{"compound": "(10-11) AlB2-type ScB2 surface", "method": "r2SCAN", "E_vac − EF [eV]": 3.74, "experiment": "ScB2 (P6/mmm): work function = 2.9 eV (Richardson constant 4.6, thermionic emission)"}
{"compound": "Ni5Si3", "space_group": "C2/c", "system": "(31-1) surface, no spin", "method": "r2SCAN", "E_vac − EF [eV]": 4.88}
{"compound": "(310) tetragonal Y5SnS4 surface", "space_group": "I4/m", "method": "r²SCAN+rVV10", "E_vac − EF [eV]": 2.94}
{"compound": "(110) C15 ZrV2 surface", "method": "PBEsol", "E_vac − EF [eV]": 3.80}
{"compound": "(001) orthorhombic HfGe2 surface", "space_group": "Fddd", "method": "r2SCAN", "E_vac − EF [eV]": 3.65}
{"compound": "(0001) rhombohedral NaIn2N2 surface", "space_group": "R-3m", "method": "r²SCAN+rVV10", "E_vac − EF [eV]": 3.03}
{"compound": "(101) tetragonal TiV3O surface", "space_group": "P4/mmm", "method": "PBEsol", "E_vac − EF [eV]": 3.82}
{"compound": "CaTi2NbIn2", "space_group": "P4/mmm", "system": "(001) surface", "method": "r2SCAN", "E_vac − EF [eV]": 2.69}